Within PBEsol on HSE06 geometries, an O self-interstitial in hexagonal lanthanum oxide (charge -1, spin 1/2, about C2h symmetry, nucleus: La with 8 O at 2.35 to 2.85 Å, 2.65 Å from the atom with the most spin, mean of 4 alike) (remark: this charge is never the stable one; the isotropic part lacks core polarization) is found to have an A_iso(¹³⁹La) of -14.1 MHz and an axial component T of the ¹³⁹La A-tensor (A∥ = a_iso + 2T) of 1.98 MHz.